formula & system & method & remark & change in slab spin moment due to the molecular overlayer (ferromagnetic state) [μB per molecule] \\
\hline
clean Co(0001) & ordered monolayer of the alkyne C6H10 (R-C≡CH → RCC* + ½ H2, R = butyl), molecules packed at 4.76 per nm², 1 to a cell & r2SCAN+rVV10 on rev-vdW-DF2 geometries & not checked against measurements; uncertain by about 0.2 μB & -0.5 \\